r²SCAN run on Ba2CaAg (P4mm) finished: formation energy = -0.12 eV/atom
r²SCAN run on HfAt2O7 (Cmcm) finished: formation energy = -1.35 eV/atom
r²SCAN run on Y6Sc2Al (P42/mnm) finished: density = 4.07 g/cm³
r²SCAN run on Pb2Tb2O7 (Fd-3m) finished: electron density of states mass = 0.32 m_e, effective density of conduction states at 300 K = 4.6e+18 per cm³, distance to the next conduction band = 2.13 eV, hole mass = 2.3 m_e, hole density of states mass = 5.6 m_e, effective density of valence states at 300 K = 3.4e+20 per cm³
r²SCAN+U run on Tl2HgPu3O12 (P-1) finished: volume = 17.9 Å³/atom
r²SCAN+rVV10 run on C24H30N8NiO12 (P-1) finished: nearest neighbours (N–H) = 1.02 Å, nearest neighbours (C–H) = 1.08 Å, nearest neighbours (O–N) = 1.22 Å, nearest neighbours (C–O) = 1.25 Å, nearest neighbours (C–C) = 1.39 Å, nearest neighbours (Ni–N) = 2.03 Å
r²SCAN+rVV10 run on La4BiTeSe2 (P2/m) finished: interband ε2 (0.5 eV) = 53, interband ε2 (0.75 eV) = 29, interband ε2 (1 eV) = 9.9, interband ε2 (1.25 eV) = 4.7, interband ε2 (1.5 eV) = 3.5, interband ε2 (2 eV) = 4.4
r²SCAN+rVV10 run on K3Ca2PaS6 (C2/m) finished: distance to the next valence band = 0.05 eV
r²SCAN run on La7Pt4Au (Cm) finished: states at the Fermi level = 0.78 per eV per atom
r²SCAN run on La3Ni2Ag2Si4 (Immm) finished: nearest neighbours (Ni–Si) = 2.35 Å, nearest neighbours (Si–Si) = 2.38 Å, nearest neighbours (Ag–Si) = 2.51 Å, nearest neighbours (La–Ni) = 3.13 Å, nearest neighbours (La–Si) = 3.23 Å
r²SCAN+rVV10 run on SrRu4Bi12 (Im-3) finished: field gradient Vzz (Sr) = 0.00 ×10²¹ V/m², field gradient Vzz (Ru) = 4.17 ×10²¹ V/m², field gradient's asymmetry (Ru) = 0.00, quadrupole coupling size (Ru) = 46.4 MHz, highest NQR line (Ru) = 13.9 MHz, field gradient Vzz (Bi) = -44.8 ×10²¹ V/m²
r²SCAN+rVV10 run on Ba2ZnBi6 (C2/m) finished: mean Bader basin volume (Ba) = 28.6 Å³, mean Bader basin volume (Zn) = 18.9 Å³, mean Bader basin volume (Bi) = 36.0 Å³
r²SCAN run on CsPaTeO6 (Imma) finished: shear modulus = 58.4 GPa, Young's modulus = 146 GPa, Poisson ratio = 0.25, density = 6.09 g/cm³, hydrostatic bulk modulus = 95.3 GPa, universal anisotropy index = 0.22
r²SCAN run on Rh3Cu (C2/m) finished: formation energy = 0.04 eV/atom
r²SCAN+rVV10 shifted to the HSE06 gap run on Na5AuSe12 (P21) finished: theoretical onset above band gap = 0.11 eV, onset of direct absorption at 10 per μm = 1.72 eV, direct absorption at 589 nm = 24 per μm, efficiency of an ideal solar cell 0.5 μm thick by direct absorption = 27.4 %
r²SCAN+rVV10 run on KLiCeSe3 (P21/m) finished: formation energy = -1.67 eV/atom